Simulation summary

At the LAK on r2SCAN geometries level, an In atom (bonded to 4 O and 1 H; to 5 O without the defect; 2.32 Å from the defect) at an O vacancy holding two H (charge +2; as one H on metal and a hydroxyl; the missing O was bonded to 4 In; nearest metals In at 2.3 Å, In at 2.3 Å, In at 2.3 Å, In at 2.6 Å and Ga at 3.6 Å) in InGaZnO₄ in a low-density amorphous state at 5.53 g/cm³ (remark: such values missed their lab check, which had only other elements; a learned potential made the glass) shows a quadrupole coupling constant C_Q of ¹¹⁵In of 262 MHz.